Calculated properties

Crystal & Space group & Case & Method & Calculated bandgap after full lithium extraction [eV] \\
\hline
Ga$_{2}$LiRu & Fm-3m & element: Li & r2SCAN & 0.00 \\
FeLiNiO$_{8}$V$_{2}$ & P1 & - & r2SCAN+U & 0.77 \\